formula; system; method; remark; minimum segregation energy over all sites, relative to a substitutional site in bulk NiSi2 (negative if bound) [eV]
P_Ni at the Σ11 (113)[1-10] symmetric tilt grain boundary in CaF2-type NiSi2; one solute atom per 0.72 nm²; DFT (PBEsol); not checked against measurements; -1.19